First-principles data

Within DFT-r2SCAN, Cs3SrCa2F9 in P-3m1, trigonal is found to have a r2SCAN Eg w/o SOC of 7.74 eV. Tl3Cu3Ta2S8 in C2, monoclinic was studied in r2SCAN+rVV10, where its formation enthalpy equals -0.8 eV atom⁻¹. Ti2FeIrSb2 in R3m, rhombohedral was studied in DFT-r2SCAN, where its number of 5s electrons per antimony atom in filled states equals 1.6, its normalized first moment of the occupied Sb 5s projected density of states about EF equals -10.28 eV, its number of 5p electrons per antimony atom in filled states equals 3.7 and its normalized first moment of the occupied Sb 5p projected density of states about EF equals -3.76 eV. Within DFT-r2SCAN, N-wollastonite (YSiO2N) in C2/c, monoclinic is found to have an average electron effective mass of 0.56 m0.